Calculated properties

Formula, Symmetry, System, Method, Remark, Fraction of antisite defects at 1000 K (ML potential cluster expansion) [%], E_ord (MLIP-CE) [meV/atom]
CoNi5Ir, Cm, pair: Co Ni, "PET-OMATPES, in a cluster expansion on structures that the potential relaxed and DFT didn't", -, 83.3, 1
trigonal FePd10Al, No. 156, pair: Fe Pd, "PET-OMATPES, in a cluster expansion on structures that the potential relaxed and DFT didn't", from a poor fit, 90.9, 4
hexagonal Lu6VSb2, No. 189, pair: Sb V, "PET-OMATPES, in a cluster expansion on structures that the potential relaxed and DFT didn't", -, 0.0, 91